RhPd5 in P4/mmm by DFT-PBEsol → mean density of states in a window of roughly ±0.2 eV centred on EF 1.976 states/eV per atom
NpH2 in Fm-3m, (111) surface, 8.9 Å film by PBEsol+SOC (remark: not the ground state; doubtful: differences from other cells or methods may come from unequal k-meshes, smearings or other settings) → mean density of states in a window of roughly ±0.2 eV centred on EF 1.426 states/eV per atom, largest on-site spin moment 3.474 μ_B, maximum on-site orbital magnetic moment (absolute value) 2.919 μ_B
tetragonal CoNi₂Cu in I4/mmm by DFT (LDA) → mean density of states in a window of roughly ±0.2 eV centred on EF 1.098 states/eV per atom, average Fermi velocity 2.593 10⁵ m/s, near-EF spin polarization -67.74 %, largest on-site spin moment 1.490 μ_B
rhombohedral In₃GaPSb₃ in R3m by DFT-PBEsol → mean density of states in a window of roughly ±0.2 eV centred on EF 0.046 states/eV per atom
tetragonal RhPdZnGa (110) surface in P4mm, 10.7 Å slab by DFT-r2SCAN → mean density of states in a window of roughly ±0.2 eV centred on EF 0.311 states/eV per atom
tetragonal V₄MoPt₅ (110) surface in P4/mmm, 3.8 Å slab by vdW-DF-C09 → mean density of states in a window of roughly ±0.2 eV centred on EF 1.159 states/eV per atom
La₂AgSi, slab model of the (010) surface, film thickness ~9 Å, plane indexed on the ordered lattice by DFT (LDA) → mean density of states in a window of roughly ±0.2 eV centred on EF 0.994 states/eV per atom
MnAu₈Cu₂, slab model of the (110) surface, film thickness ~8 Å, plane indexed on the ordered lattice by DFT-r2SCAN → mean density of states in a window of roughly ±0.2 eV centred on EF 0.332 states/eV per atom, near-EF spin polarization -2.05 %, largest on-site spin moment 4.399 μ_B